{"formula": "a Si vacancy near the interface of pseudomorphic Si on Si0.75Ge0.25(001)", "case": "7.6 Å into the Si0.75Ge0.25 from interface 1, at a site bonded to 1 Ge + 3 Si", "xc": "r2SCAN meta-GGA", "remark": "one site in one model; one charge is only metastable; a broken-symmetry spin state; the same calculation in HSE06 missed its lab check", "(+1/0) charge transition level above the VBM of Si₀.₇₅Ge₀.₂₅ [eV]": -0.09}